Computed values

- Si(100)-(2×1), with one Cl on each dimer atom: HSE06+D3(BJ)//r2SCAN+rVV10 (remark: a thin slab's edges, which may be those of its other face) valence band maximum relative to the vacuum level -6.49 eV, conduction band minimum relative to the vacuum level -4.80 eV